First-principles data

At the DFT-PBEsol level, La3AlO [No. 221] shows an electronic DOS in a window of about ±0.4 eV centered on the Fermi energy of 0.680 states/eV per atom, a VRH shear modulus G of 42.05 GPa, a VRH-averaged elastic modulus E of 106.0 GPa, a C11 of 139.9 GPa, a C12 of 40.95 GPa and a C44 of 37.72 GPa.
According to DFT-r2SCAN, Ni substituting for N in pyrite-type GeN2 [Pa-3] (1 in 16) has a net magnetic moment of the simulation cell (spin only) of 1 μB and a maximum atom-resolved spin moment of 0.413 μB.